orthorhombic ThOF2 (thorium oxydifluoride) (Pmmn, orthorhombic) / revM06 / theoretical smallest direct gap 9.036 eV
hexagonal Al4SiC4 (P63mc, hexagonal), +3% uniaxial strain along [1-100], other dimensions held / r2SCAN / ΔE vs. the undeformed cell 11.33 meV/atom / tension-positive uniaxial stress 10.47 GPa
tetragonal HfTaV2Ge2 (P4mm, tetragonal) / rSCAN / DOS within ~0.4 eV of E_F 0.441 states/eV per atom
orthorhombic PdAgO2 (Pmmm, orthorhombic), -1% biaxial strain in the (001) plane / HSE06 (remark: without LO-TO splitting) / maximum zone-center phonon frequency (no LO-TO splitting) 561 cm^-1